Calculated properties

HSE06 predicts that W on Hf's site in monoclinic HfO2 (P21/c) (net spin 2 μB at charge -2 and 1 μB at charge -3, in a metastable form at charge -3) (remark: one charge is never the lowest (negative U); the same atoms are lower as another defect; one charge would lose its carrier to a band; the host also self-traps holes; such energies were too low in their lab check) has a vertical emission energy if radiative (hole capture at charge -3) of 4.67 eV.
HSE06 gives a Ga vacancy in GaN (gallium nitride) (spin state with total moment 3 μB for defect charge 0 and 2 μB for defect charge -1) (remark: the spin is unsure; such energies were too low in their lab check) a vertical emission energy if radiative (electron capture at charge 0) of 1.23 eV, a vertical photoionization energy (electron release from charge -1) of 2.26 eV, a vertical emission energy if radiative (hole capture at charge -1) of 0.95 eV and a vertical photoionization energy (hole release from charge 0) of 1.98 eV.